Computed values

Task: estimate the DFT-r2SCAN result for a Ga atom (bonded to 5 O at 1.87 to 1.97 Å) in amorphous InGaZnO4 of low density (5.24 g/cm³) (defect-free, quenched sample 1) (remark: such values missed their lab check; a learned potential made the glass).
Answer: quadrupole coupling C_Q of ⁷¹Ga 10.2 MHz and field-gradient asymmetry η 0.75